formula & space group & system & theory & remark & result \\
\hline
zinc-blende GaAs & F-43m & S on As's site next to a vacancy of As & HSE & S_As–v_As(-1) can rearrange into a lower defect; the host may rearrange around S_As–v_As(-1); S_As–v_As can rearrange into a lower defect; v_As can rearrange into a lower defect & binding energy (Fermi energy at the conduction band edge, positive = bound) 0.61 eV \\
zinc-blende GaSb & F-43m & Si on Sb's site next to Te on Sb's site & r²SCAN & - & binding energy (Si_Sb′ + Te_Sb^• ⇌ (Si_Sb-Te_Sb)^×, positive = bound) 0.22 eV \\
3C-SiC & F-43m, No. 216 & P_Si–N_C & r²SCAN & - & binding energy (N_C^• + P_Si^• ⇌ (N_C-P_Si)^••, positive = bound) -1.08 eV \\
β-Si3N4 & - & V_N–B_Si & PBE0 & B_Si–v_N(-4) can rearrange into a lower defect; the host may rearrange around B_Si–v_N(-4); B_Si–v_N(-4) may not be converged & binding energy (B_Si′ + V_N′′′ ⇌ (B_Si-V_N)′′′′, positive = bound) -1.68 eV \\
cassiterite (SnO2) & - & In_Sn–Al_Sn & HSE & - & binding energy (Fermi energy at mid-gap, positive = bound) -0.32 eV; binding energy (Fermi energy at the conduction band edge, positive = bound) -0.33 eV; binding energy (neutral defects, positive = bound) 0.61 eV \\
monoclinic ZrO2 & P21/c, No. 14 & V_O–C_O & PBE0 & - & binding energy (C_O′′ + V_O^•• ⇌ (C_O-V_O)^×, positive = bound) 1.67 eV; binding energy (C_O′′ + V_O^• ⇌ (C_O-V_O)′, positive = bound) 0.95 eV; binding energy (C_O′′ + V_O^× ⇌ (C_O-V_O)′′, positive = bound) 0.26 eV \\
ferroelectric orthorhombic HfO2 & - & Si_Hf–N_O & PBE0 & some electrons of N_O–Si_Hf(-3) may be the host's own & binding energy (N_O′ + Si_Hf′′ ⇌ (N_O-Si_Hf)′′′, positive = bound) -0.34 eV \\
sapphire (Al2O3) & - & H_i–Zn_Al & PBE0 & - & binding energy (Zn_Al^• + H_i^• ⇌ (Zn_Al-H_i)^••, positive = bound) 0.28 eV; binding energy (Zn_Al^× + H_i^• ⇌ (Zn_Al-H_i)^•, positive = bound) 0.44 eV; binding energy (Zn_Al′ + H_i^• ⇌ (Zn_Al-H_i)^×, positive = bound) 0.89 eV; binding energy (Zn_Al′ + H_i′ ⇌ (Zn_Al-H_i)′′, positive = bound) -0.20 eV \\
β-Ga2O3 & C2/m, No. 12 & V_O–S_O & HSE & S_O–v_O(+6) may not be converged; the host may rearrange around S_O–v_O(+6); S_O(+4) may not be converged; the host may rearrange around S_O(+4) & binding energy (Fermi level at the host's own trapped hole's level, positive = bound) -1.87 eV \\
monoclinic HfZrO4 & Pc, No. 7 & Y_Zr–F_O, ordered alloy structure & PBE0 & - & binding energy (F_O^• + Y_Zr^× ⇌ (F_O-Y_Zr)^•, positive = bound) 0.28 eV; binding energy (F_O^• + Y_Zr′ ⇌ (F_O-Y_Zr)^×, positive = bound) 0.40 eV \\
ZnO & - & S_O–Al_Zn & HSE & - & binding energy (Fermi energy at mid-gap, positive = bound) -0.50 eV; binding energy (Fermi energy at the conduction band edge, positive = bound) -0.50 eV; binding energy (neutral defects, positive = bound) -0.50 eV \\
α-quartz SiO2 & - & V_Si–V_O & HSE & v_O–v_Si(-4) may not be converged; v_Si(-4) may not be converged & binding energy (V_O^× + V_Si′′′′ ⇌ (V_O-V_Si)′′′′, positive = bound) 1.01 eV \\
Si & - & F_i–S_Si & r²SCAN & - & binding energy (S_Si^× + F_i^• ⇌ (S_Si-F_i)^•, positive = bound) 1.75 eV; binding energy (S_Si^• + F_i′ ⇌ (S_Si-F_i)^×, positive = bound) 1.53 eV \\
hexagonal La2O3 & P-3m1 & Sr on La's site next to Zr on La's site & PBE0 & the host may rearrange around Sr_La–Zr_La(-1); a level of Zr_La(0) may be missing & binding energy (Sr_La′ + Zr_La^× ⇌ (Sr_La-Zr_La)′, positive = bound) 0.15 eV \\
alpha-quartz GeO2 & - & V_O–Y_Ge & r²SCAN & a lower state of Y_Ge–v_O(+2) may be missing; Y_Ge can rearrange into a lower defect & binding energy (Y_Ge^× + V_O^•• ⇌ (Y_Ge-V_O)^••, positive = bound) 1.81 eV \\
wurtzite GaN & P63mc & Sn on Ga's site next to Zn on Ga's site & HSE & - & binding energy (Sn_Ga^• + Zn_Ga′ ⇌ (Sn_Ga-Zn_Ga)^×, positive = bound) 0.49 eV \\